First-principles data

Crystal	Space group	Theory	Density ρ [g/cm^3]	Energy relative to competing phases [meV/atom]	Cohesive energy (E_coh) [eV per atom]
triclinic Ti(SCN)2S	No. 1	r2SCAN+rVV10	2.12	324	5.16